At the r2SCAN level, the (100) face of orthorhombic Ag<sub>2</sub>SnTe<sub>3</sub> (Cmc2<sub>1</sub>) (20.2 Å thick film) shows a valence band maximum below the vacuum level of 4.96 eV.